First-principles data

- S1 Se1 Sn1 (space group P3m1, No. 156), free-standing 2D crystal, 3-layer stack: optB88-vdW energy of cleavage 0.4 J/m²
- Ge1 Sn1 (space group P3m1, No. 156), As_Ge (site 2 of 3), 1 out of 12: PBEsol substitutional energy 0.2 eV
- Al3 Ir1 (space group Pm-3m, No. 221), (111)-oriented surface, 11.1 Å thick layer: r2SCAN (remark: doubtful: it includes the strain energy of another functional's geometry) E_surf 1.0 J/m²
- NaBiF4 (space group R-3m), (11-20) surface, 4.1 Å film: PBE electron affinity (EA) 2.5 eV
- Co2 Fe1 Si1 (space group Fm-3m, No. 225), Al_Si, 1 out of 8: PBE cell spin magnetic moment 43.57 Bohr magnetons, largest single-site spin moment (m_max) 2.800 Bohr magnetons
- N2 Nb1 V1 (space group P-6m2, No. 187): PBE average DOS within approximately ±0.4 eV of the Fermi level 0.181 states/eV per atom
- proustite (Ag3AsS3), V_Ag^0, 28-atom supercell, elemental reference states: WC (remark: doubtful: it includes the strain energy of another functional's geometry) ΔE_f 0.2 eV
- SnGe2Si5 (space group R3m): HSE06 calculated width of the largest electronic gap close to E_F 0.661 eV, calculated E_LUMO − E_HOMO 0.661 eV